First-principles data

Q: What does PBEsol on HSE06 geometries give for Sc substituting for La in hexagonal lanthanum sesquioxide (P-3m1, trigonal) (charge +1, spin 1/2, about Cs symmetry, nucleus: La with 7 O at 2.33 to 2.77 Å, 2.77 Å from the atom with the most spin, mean of 2 alike) (remark: the isotropic part lacks core polarization)?
A: The ¹³⁹La isotropic hyperfine coupling constant is -11.6 MHz and the anisotropic ¹³⁹La hyperfine coupling constant b (A∥ = a + 2b) is -0.90 MHz.